Computed values

formula & space group & case & method & remark & result & experiment \\
\hline
PbLa$_3$Te$_4$ & Cmmm & - & TM & - & average DOS within approximately ±0.2 eV of the Fermi level 0.708 states/eV per atom & - \\
LiYTi$_2$O$_6$ & R3 & - & PBEsol & doubtful & m$_e$* 2.48 m₀ & - \\
Au3SO4F & P-43m & - & TPSS & - & average DOS within approximately ±0.2 eV of the Fermi level 0.442 states/eV per atom & - \\
ordered Cd$_{0.5}$Hg$_{0.5}$Se$_{0.25}$Te$_{0.75}$ & R-3m & - & HSE06 & doubtful: it includes the strain energy of another functional's geometry & formation energy from the elements -0.21 eV/atom & - \\
La$_2$VNiO$_6$ & R-3 & -0.5% biaxial strain parallel to (0001) & HSE06 & not the ground state & magnetization M 0.30 μB/atom & - \\
YLiO$_2$ & P6$_3$/mmc & - & HSE06 & - & calculated min. direct gap 4.896 eV; hole eff. mass (directional harmonic avg.) 1.338 m₀ & - \\
Ag7Cu & R-3m & -3% biaxial strain in the (0001) plane, other dimensions held & PBEsol & - & average DOS within approximately ±0.2 eV of the Fermi level 0.252 states/eV per atom; mean in-plane stress σ$_∥$ (positive = tensile) -10.38 GPa & - \\
B$_6$PN$_3$Sb$_2$ & P3m1 & - & PBEsol & - & average volume per atom 10.4 Å³/atom & - \\
ordered Ga$_{0.25}$Al$_{0.75}$P$_{0.75}$As$_{0.25}$ & R3m & in the unit cell of GaAl$_3$P$_3$Sb & PBEsol & - & C$_{13}$ 25.88 GPa; C$_{33}$ 136.0 GPa; C$_{44}$ 39.53 GPa; Poisson's ratio (Voigt–Reuss–Hill average) 0.214; polycrystalline longitudinal elastic wave velocity v$_l$ 6.395 km/s; transverse acoustic velocity v$_T$ in polycrystalline form 3.859 km/s & - \\
LaClAt$_2$ & R3m & +3% biaxial strain parallel to (0001) & HSE06+D3 & - & calculated min. direct gap 2.906 eV; hole eff. mass (directional harmonic avg.) 0.535 m₀ & - \\
Cs2NaScCl6 double perovskite & Fm-3m & +2% biaxial strain in the (001) plane & PBEsol & doubtful: the result may have an error that comes from the set-up or the analysis & m$_e$* 2.81 m₀ & - \\
r-BN & R3m & pressure: 1.5 GPa & r²SCAN+rVV10 & - & volume change -3.474 % & - \\
RhSn & C2/m & - & PBEsol+DMFT & - & largest long-lived d-shell local moment in the paramagnetic state 0.021 μB; max. instantaneous d moment 1.139 μB; quasiparticle mass renormalization 1.083 & - \\
WMn$_2$B$_4$ & Immm & - & PBEsol & - & calculated energy band gap 0.00 eV & - \\
Cr$_5$Ir & P4/mmm & -3% biaxial strain parallel to (100) & PBEsol & - & average volume per atom 11.3 Å³/atom & - \\
HfSnS$_4$ & C2/m & -1.5% biaxial strain parallel to (100) & r²SCAN+D3(BJ) & - & strain-induced change in total energy 5.539 meV per atom; mean in-plane stress σ$_∥$ (positive = tensile) -2.566 GPa & - \\
TaRuCoAl & Pmmm & - & r²SCAN & - & average volume per atom 14.0 Å³/atom & - \\
Sn3Si2 & R3m & +1.6% uniaxial strain along [11-20] & GFN1-xTB (tight binding) & - & strain-induced change in total energy 1.357 meV per atom; uniaxial stress (+ tensile, − compressive) 0.941 GPa & - \\
rutile VO$_2$ & - & +3% shear deformation between [001] and [100] & LDA & - & magnetization M 0.33 μB/atom & - \\
ordered In$_{0.5}$Ga$_{0.5}$As & P3m1 & +1.6% biaxial strain parallel to (10-10) & PBEsol & - & calculated energy band gap 0.00 eV & In0.5Ga0.5As (alloy): band gap = 0.8 eV (polycrystal, 100 K, direct, n = 5e16 to 2.5e18 cm-3, photoconductivity) \\
Pt$_2$ZnSi$_2$ & C2/m & - & revTPSS & - & calculated energy band gap 0.00 eV & - \\
Fe$_3$Ir & P6$_3$/mmc & +3% biaxial strain parallel to (0001) & revTPSS & - & average DOS within approximately ±0.2 eV of the Fermi level 1.330 states/eV per atom & - \\
MoRu$_3$Ni$_2$ & Amm2 & - & r²SCAN & - & calculated energy band gap 0.00 eV & - \\
layered perovskite Sr$_2$Nb$_2$O$_7$ & Cmc2$_1$ & -1.6% uniaxial deformation along [001] & PBEsol & - & strain-induced change in total energy 1.938 meV per atom; uniaxial stress (+ tensile, − compressive) -2.682 GPa & - \\